First-principles data

PET-OMat-S (machine-learned potential) run on Al5As2Sb3 (space group Imm2) finished: ΔE_f = -0.3 eV per atom
hybrid DFT (HSE06) run on BaSn2I6 (space group R-3m) finished: calculated band gap = 2.4 eV
PET-OMat-S (machine-learned potential) run on Hf2ZrCo3Zn3In3 (space group Imm2) finished: mean atomic volume = 16 A^3/atom
r²SCAN+D3(BJ)+SOC run on Y₄AuZn (space group P4/mmm) finished: DOS near E_F (about ±0.2 eV) = 1.320 states/eV per atom
PBEsol+DMFT run on Ti₃W₃Au₂ (space group R32) finished: calculated band gap = 0.0 eV
r²SCAN+D3(BJ) run on BiSeCl (space group P3m1) (remark: without LO-TO splitting) finished: highest-frequency Γ mode without LO–TO splitting = 194 cm⁻¹
rVV10 run on H₅NF₂ (space group Imm2) (remark: without LO-TO splitting) finished: highest-frequency Γ mode without LO–TO splitting = 3290 cm⁻¹
DFT (r2SCAN) run on Zn₅SSe₂Te₂ (space group I4mm) finished: mass density = 5.942 g/cc, average nearest-neighbor distance ⟨d_NN⟩ = 2.503 Å, a-axis lattice constant = 3.687 Å, length of lattice vector c = 31.74 Å, ⟨d⟩ from the Zn site to its 6 NNs = 2.822 Å